Compound, Space group, Method, Remark, Bulk modulus [GPa]
AgAs2CuGa4Te4, "C222, no. 21", optPBE-vdW, -, 47
Ti-Mo-Ir compound Ti4MoIr3, "I4/mmm, no. 139", DFT-PBEsol, -, 237
NiC2N2SeS, Cm, rev-vdW-DF2, -, 27
YSc3Al4O12, Pm, DFT-PBEsol, -, 215
indium zinc sulfide, "P-42m, no. 111", PET-OMat-S (machine-learned potential), -, 41
Ti-Nb-Sn compound TiNb2Sn, "F-43m, no. 216", MACE-MPA-0 (machine-learned potential), -, 161
Ir-Zn compound IrZn8, "I4/mmm, no. 139", PET-MAD-S 1.6 (machine-learned potential), -, 98
YNiF5, C2/c, DFT-PBEsol, not the ground state, 100
Zr2Ti3Ge4, P21/c, DFT-PBEsol, -, 145
Al3Ge2ScSe2, "I4/mmm, no. 139", DFT-PBEsol, -, 76
scandium oxide (Sc6O5), "C2/m, no. 12", DFT-PBEsol, -, 167
CaAgCu3Ni, Cm, SevenNet-0 (machine-learned potential), -, 98